First-principles data

SrZnSb in C2/m; r²SCAN+rVV10; Sb rms displacement from equilibrium along a, ⟨u_a²⟩^(1/2), at 298 K: 0.091 Å; u_rms(Sb) along b at 298 K: 0.104 Å; rms thermal displacement of Sb atoms parallel to c at 298 K: 0.105 Å
Ni2ZrMgSb2 in I-42d, tetragonal; r²SCAN; lattice vibrational free energy at 50 K: 33 meV/atom; lattice vibrational free energy at 100 K: 30 meV/atom; lattice vibrational free energy at 200 K: 14 meV/atom; lattice vibrational free energy at 298 K: -13 meV/atom; lattice vibrational free energy at 600 K: -138 meV/atom; lattice vibrational free energy at 1000 K: -363 meV/atom
Zr7Sr2O16 in R-3, rhombohedral; r²SCAN; thermal pressure coefficient along the a axis at 300 K: 4.0 MPa/K; thermal pressure coefficient along the b axis at 300 K: 4.0 MPa/K; compressive thermal stress along c per unit temperature rise in a fixed cell at 300 K: 4.2 MPa/K
BaBiO4B in C2/m, monoclinic; r²SCAN; static dielectric constant: 16.7
Ti4FeMgO10 in Amm2, orthorhombic, at 600 K; r²SCAN+U; upper cut-off frequency enclosing 50% of the integrated spectral thermal conductivity κ(ω): 73 cm-1; upper cut-off frequency enclosing 90% of the integrated spectral thermal conductivity κ(ω): 310 cm-1
Ba2HI2F in P-4m2, tetragonal, at 600 K; r²SCAN+rVV10; phonon frequency at 50% of cumulative κ_lat (grain size 100 nm): 50 cm-1; phonon frequency at 90% of cumulative κ_lat (grain size 100 nm): 86 cm-1
Pd4TiZr2Sb4 in I-42m, tetragonal; r²SCAN; electron polaron coupling constant α: 0.132; electron polaron binding energy: 3.6 meV; polaron effective mass m*p (electron): 0.58 m_0; dimensionless Fröhlich hole–phonon coupling constant: 0.159; hole-polaron binding energy Eb: 4.3 meV; polaron mass for holes: 0.64 m_0
NaPTeO5 in P-1, triclinic, conduction electrons; r²SCAN with spin–orbit coupling; thermopower at 600 K for a doping level of 1e+18 cm⁻³: -691 μV K⁻¹; thermopower at 600 K for a doping level of 1e+19 cm⁻³: -493 μV K⁻¹; thermopower at 600 K for a doping level of 1e+20 cm⁻³: -297 μV K⁻¹; thermopower at 600 K for a doping level of 1e+21 cm⁻³: -115 μV K⁻¹
brownmillerite FeMnCa2O5, at 600 K; r²SCAN+U; force from third-order IFCs as % of that from second-order IFCs at classical thermal displacements: 25; Γ_4ph as a percentage of Γ_total for heat-carrying phonons: 12; percentage contribution of tunneling to thermal conductivity: 37
Mo2ScTlO8 in P-3m1, trigonal; r²SCAN; static dielectric constant: 11.4
ScYCF2 in P3m1, trigonal; r²SCAN; lattice vibrational free energy at 50 K: 54 meV/atom; lattice vibrational free energy at 100 K: 53 meV/atom; lattice vibrational free energy at 200 K: 43 meV/atom; lattice vibrational free energy at 298 K: 25 meV/atom; lattice vibrational free energy at 600 K: -70 meV/atom; lattice vibrational free energy at 1000 K: -252 meV/atom
Mg3CaCs4F12 in R-3m, rhombohedral; r²SCAN; root-mean-square displacement of Cs along one axis at 298 K: 0.117 Å; root-mean-square displacement of Ca along one axis at 298 K: 0.086 Å; root-mean-square displacement of Mg along one axis at 298 K: 0.091 Å; root-mean-square displacement of F along one axis at 298 K: 0.117 Å
AgInSiS4 in I-4; r²SCAN; root-mean-square displacement of Ag along one axis at 0 K: 0.054 Å; root-mean-square displacement of In along one axis at 0 K: 0.043 Å; root-mean-square displacement of Si along one axis at 0 K: 0.050 Å; root-mean-square displacement of S along one axis at 0 K: 0.056 Å
Ti3Se in Cmcm, orthorhombic; r²SCAN; electrical resistivity along the a axis at 300 K: 89 μΩ-cm; b-axis resistivity at 300 K: 88 μΩ-cm; c-axis resistivity at 300 K: 84 μΩ-cm
holmium oxychloride (HoOCl) in P4/nmm, tetragonal, at 300 K; r²SCAN; lattice thermal conductivity along the a axis: 7.1 W m⁻¹ K⁻¹; κph ∥ b: 7.1 W m⁻¹ K⁻¹; phonon thermal conductivity parallel to c: 1.4 W m⁻¹ K⁻¹
Fe3O2(PO4)2 in P21/c; HSE06; ion-clamped dielectric constant: 4.66; index of refraction: 2.16; birefringence: 0.206; below-gap reflectance: 0.135; αel: 22.6 Å³ per formula unit